According to r2SCAN+rVV10, bis(ethylcyclopentadienyl)ruthenium adsorbed on a full inhibitor layer of hexamethyldisilazane (bound by SiMe3(NHSiMe3) → Si2C6H18N* + ½ H2; 1.9 per nm²) on bare Ru(0001) slab (slab cell with a surface area of 1.57 nm²) has a shortest distance from the molecule's H to an inhibitor's H of 2.18 Å, a height of the precursor's Ru above the undisturbed layer's top heavy atom of 1.5 Å and a net Bader charge of the adsorbed molecule of 0.00 e.